DFT results

rev-vdW-DF2 gives CH3CH2CH2 adsorbed on the Si-terminated Mo5Si3(110) surface a net Bader charge of the adsorbate of -0.39 e, a change in work function due to adsorption of one adsorbate per 1.01 nm² of -0.34 eV and a highest unscaled harmonic adsorbate frequency ω_max of 3005 1/cm.

rev-vdW-DF2 gives Mo(N(CH3)2)4 adsorbed on Mo(110) precovered with 9.1 CO per nm² (1.75 nm² cell) a net Bader charge of the adsorbate of 1.41 e, a work function shift upon adsorption of -2.28 eV and a highest unscaled harmonic adsorbate frequency ω_max of 3087 1/cm.

rev-vdW-DF2 predicts that ZrHI3 adsorbed on Al-terminated D023-ZrAl3(110) has a net Bader charge of the adsorbate of -1.23 e, a change in work function due to adsorption of one adsorbate per 1.47 nm² of 0.10 eV and a highest unscaled harmonic adsorbate frequency ω_max of 1304 1/cm.

rev-vdW-DF2 gives SiH2I adsorbed on Si-terminated NiSi2(111) precovered with 15.6 Ni per nm² (1.15 nm² cell) a net Bader charge of the adsorbate of 0.09 e, a work function shift upon adsorption of -0.16 eV and a highest unscaled harmonic adsorbate frequency ω_max of 1514 1/cm.

rev-vdW-DF2 gives Ir(cod)Cp adsorbed on Ir(211) precovered with 1.6 (Cp) per nm² (1.82 nm² cell, cod: 1,5-cyclooctadiene) a net Bader charge of the adsorbate of 0.06 e, a work function shift upon adsorption of -0.36 eV and a highest unscaled harmonic adsorbate frequency ω_max of 3102 1/cm.

rev-vdW-DF2 predicts that SiHCH3 on (010)-oriented NiSi with a mixed Ni/Si terminating layer (crystal axes chosen so that b < a < c) (remark: some starts fell apart, so it may be short-lived) has a net Bader charge of the adsorbate of 0.08 e, a change in work function due to adsorption of one adsorbate per 1.16 nm² of -0.45 eV and a highest unscaled harmonic adsorbate frequency ω_max of 3032 1/cm.

rev-vdW-DF2 predicts that NH2 adsorbed on Rh(211) precovered with 1.7 (MeCp) per nm² (1.78 nm² cell) (remark: the layer has a lower arrangement that the search missed) has a net Bader charge of the adsorbate of -0.28 e, a work function shift upon adsorption of -0.17 eV and a highest unscaled harmonic adsorbate frequency ω_max of 3442 1/cm.

rev-vdW-DF2 predicts that CH3CH2C adsorbed on the Al-terminated Ni2Al3(10-11) surface has a net Bader charge of the adsorbate of -2.27 e, a change in work function due to adsorption of one adsorbate per 1.21 nm² of -0.17 eV and a highest unscaled harmonic adsorbate frequency ω_max of 2990 1/cm.

rev-vdW-DF2 gives Ru(CH2CHCHCH2)(PhEt) adsorbed on Ru(10-15) precovered with 1.2 PhEt per nm² (1.69 nm² cell, PhEt: ethylbenzene) (remark: an adsorbate's ring lies on the surface, and has nearly left its metal) a net Bader charge of the adsorbate of -0.88 e, a work function shift upon adsorption of -0.37 eV and a highest unscaled harmonic adsorbate frequency ω_max of 3083 1/cm.

rev-vdW-DF2 gives Ta(NH3)Cp(CO)3 adsorbed on N-terminated ε-TaN(10-11) (remark: some starts fell apart, so it may be short-lived) a net Bader charge of the adsorbate of -2.32 e, a change in work function due to adsorption of one adsorbate per 1.96 nm² of -0.74 eV and a highest unscaled harmonic adsorbate frequency ω_max of 3454 1/cm.

rev-vdW-DF2 predicts that CH3CCH2 adsorbed on the Si/Ti termination of Ti5Si3(0001) (remark: the program warned about an electronic state; some starts fell apart, so it may be short-lived) has a net Bader charge of the adsorbate of -1.35 e, a change in work function due to adsorption of one adsorbate per 1.44 nm² of -0.40 eV and a highest unscaled harmonic adsorbate frequency ω_max of 2979 1/cm.

rev-vdW-DF2 predicts that CH2CH adsorbed on the mixed aluminum/rhodium-terminated (110) face of RhAl already carrying 15.8 aluminum adatoms per square nanometer (1.01 nm² cell) (remark: the surface itself rearranges) has a net Bader charge of the adsorbate of -1.99 e, a work function shift upon adsorption of 0.02 eV and a highest unscaled harmonic adsorbate frequency ω_max of 2943 1/cm.

rev-vdW-DF2 predicts that CH3CH(CH3)N adsorbed on Al-terminated NiAl(100) has a net Bader charge of the adsorbate of -1.50 e, a change in work function due to adsorption of one adsorbate per 1.0 nm² of -0.15 eV and a highest unscaled harmonic adsorbate frequency ω_max of 3007 1/cm.

rev-vdW-DF2 predicts that Al(C2H5)3 adsorbed on the C2H5-precovered Al-terminated Al3Ta(110) surface (5.0 C2H5/nm²) (1.4 nm² cell) (remark: it may split as it lands) has a net Bader charge of the adsorbate of 0.00 e, a work function shift upon adsorption of 0.15 eV and a highest unscaled harmonic adsorbate frequency ω_max of 2985 1/cm.

rev-vdW-DF2 gives SiH3CH3 adsorbed on Si-terminated CoSi2(111) precovered with 0.7 iPr-dad per nm² (1.49 nm² cell, iPr-dad: 1,4-diisopropyl-1,4-diazabutadiene) a net Bader charge of the adsorbate of -0.04 e, a work function shift upon adsorption of 0.06 eV and a highest unscaled harmonic adsorbate frequency ω_max of 3017 1/cm.

r2SCAN+rVV10 predicts that OH adsorbate on a bare β-Si3N4(10-10) slab (coverage 0.76 per nm², intact) has a net Bader charge of the adsorbate of -0.82 e, a shift in the local vacuum level above the surface upon adsorption of -0.45 eV and a modulus of the adsorbate's Hirshfeld-projected spin magnetic moment of 0.00 Bohr magnetons.

r2SCAN+rVV10 gives CH4 on the fully Ge–Cl terminated Ge(111) surface (coverage 0.80 per nm², intact) a net Bader charge of the adsorbate of 0.00 e and a shift in the local vacuum level above the surface upon adsorption of 0.00 eV.

rev-vdW-DF2 gives acac adsorbed on Al-terminated RuAl(100) precovered with 7.4 Al per nm² (1.61 nm² cell, acac: acetylacetonate) a net Bader charge of the adsorbate of -2.57 e, a work function shift upon adsorption of -0.42 eV and a highest unscaled harmonic adsorbate frequency ω_max of 3067 1/cm.

r2SCAN+rVV10 gives CO adsorbed on Pt(111), with a quarter layer of O in fcc hollows (2×2) (coverage 0.94 per nm², intact) (remark: at best metastable, as a reacted form is lower in r2SCAN+rVV10; a bond of the surface opens) a net Bader charge of the adsorbate of 0.66 e and a Δφ upon adsorption of 0.48 eV.

r2SCAN+rVV10 predicts that N2 adsorbed on fluorinated anatase TiO2(101), with 5.2 terminal F and 5.2 bridging F per nm² (coverage 0.86 per nm², intact) has a net Bader charge of the adsorbate of 0.01 e and a shift in the local vacuum level above the surface upon adsorption of -0.02 eV.

rev-vdW-DF2 gives SiHCl3/Si-terminated NbSi2(10-12) with an Cl precoverage of 9.1 nm⁻² (1.53 nm² cell) (remark: the surface itself rearranges; the layer rearranges into a lower form than its reference; an adsorbed state may be short-lived; the layer has a lower arrangement that the search missed; the search may have missed a lower arrangement of the layer; may include a further rebuilding of the surface) a net Bader charge of the adsorbate of 0.00 e, a work function shift upon adsorption of 0.18 eV and a highest unscaled harmonic adsorbate frequency ω_max of 2253 1/cm.

rev-vdW-DF2 gives Si2Cl6 adsorbed on Si-terminated PtSi(011) (axes b < a < c) precovered with 5.1 F per nm² (1.58 nm² cell) a net Bader charge of the adsorbate of 0.03 e, a work function shift upon adsorption of -0.15 eV and a highest unscaled harmonic adsorbate frequency ω_max of 593 1/cm.

rev-vdW-DF2 predicts that TiCpCl3 adsorbed on Al-terminated γ-TiAl(110) precovered with 17.5 Al per nm² (1.37 nm² cell) (remark: an adsorbed state may be short-lived) has a net Bader charge of the adsorbate of -1.37 e, a work function shift upon adsorption of -0.36 eV and a highest unscaled harmonic adsorbate frequency ω_max of 3160 1/cm.

r2SCAN+rVV10 gives MoO2Cl2 adsorbed on fluorinated monoclinic ZrO2(001), with 7.5 bridging F per nm² (coverage 0.93 per nm², intact) a net Bader charge of the adsorbate of -0.09 e and a shift in the local vacuum level above the surface upon adsorption of 0.40 eV.

r2SCAN+rVV10 predicts that GeH4 adsorbed on amorphous HfO2 with 6.7 F per nm² (coverage 0.84 per nm², intact) (remark: one small patch, and a learned potential made the glass; the surface is metastable, as it has a lower form) has a net Bader charge of the adsorbate of 0.03 e and a shift in the local vacuum level above the surface upon adsorption of -0.26 eV.

rev-vdW-DF2 gives PH2* on Al/Cu-terminated θ-CuAl2(101) a net Bader charge of the adsorbate of -0.55 e, a change in work function due to adsorption of one adsorbate per 1.41 nm² of -0.22 eV and a highest unscaled harmonic adsorbate frequency ω_max of 2353 1/cm.

rev-vdW-DF2 gives Hf(MeCp)2(NH2) adsorbed on Hf/N-terminated HfN(100) a net Bader charge of the adsorbate of -0.35 e, a change in work function due to adsorption of one adsorbate per 1.54 nm² of -0.45 eV and a highest unscaled harmonic adsorbate frequency ω_max of 3470 1/cm.

r2SCAN+rVV10 predicts that Sn(NMe2)4 adsorbed on bare GaN(10-10) (coverage 1.01 per nm², intact) has a net Bader charge of the adsorbate of -0.02 e and a shift in the local vacuum level above the surface upon adsorption of -0.96 eV.

r2SCAN+rVV10 predicts that N(ads) on amorphous Ta2O5, OH coverage 4.7 groups/nm² (coverage 0.79 per nm²) (remark: one small patch, and a learned potential made the glass; the surface is metastable, as it has a lower form; a bond of the surface opens) has a net Bader charge of the adsorbate of -0.52 e, a shift in the local vacuum level above the surface upon adsorption of 0.05 eV and a modulus of the adsorbate's Hirshfeld-projected spin magnetic moment of 0.49 Bohr magnetons.

rev-vdW-DF2 predicts that SiCl4 adsorbed on silicon-terminated IrSi(011) (lattice axes b < a < c) with a precoverage of 7.6 Cl per nm² (1.57 nm² cell) has a net Bader charge of the adsorbate of 0.01 e, a work function shift upon adsorption of -0.02 eV and a highest unscaled harmonic adsorbate frequency ω_max of 592 1/cm.